Formula & Symmetry & Functional & Result \\
\hline
SrMg3O4 & Pm-3m & GW (G₀W₀@PBEsol) & computed VBM–CBM gap 3.87 eV \\
hexagonal AlWRuC (aluminum tungsten ruthenium carbide) & P$\bar{6}$m2, No. 187 & GGA-PBEsol & formation energy 0.04 eV atom⁻¹ \\
vacancy-ordered double perovskite rubidium hexachloroplatinate & Fm$\bar{3}$m, No. 225 & GGA-PBEsol & bulk modulus 14 GPa \\
tetragonal ordered Ta$_{0.5}$Nb$_{0.5}$Ru & P4/mmm, No. 123 & GGA-PBEsol & single-crystal elastic constant C13 198.3 GPa; single-crystal elastic constant C33 353.0 GPa; single-crystal elastic constant C44 80.25 GPa; direction-averaged Drude plasma frequency 5.765 eV; ħω_p,ab 5.833 eV; c-axis Drude plasma frequency 5.627 eV \\